Simulation summary

Compound; Space group; System; Theory; Remark; Result
zinc blende gallium monoarsenide; -; Mo_Ga, net magnetization 2 μB (q = +1), 1 μB (q = 0); HISS; "the spin is unsure; this method missed its lab check"; "ε(1+/0) − Ev 0.91 eV; Ec − ε(1+/0) 0.81 eV"
ZrSiO4; I41/amd; interstitial Ru; HSE06; "a lower state may be missing; a charge may not be stable; this method missed its lab check on levels"; full width at half maximum of the emission band at 300 K for hole capture at charge +1 0.83 eV